Simulation summary

At the AM05 level, HfWTi3C5 in R3m, #160 shows an electronic density of states near the Fermi level (within about 0.2 eV) of 0.255 states/eV per atom.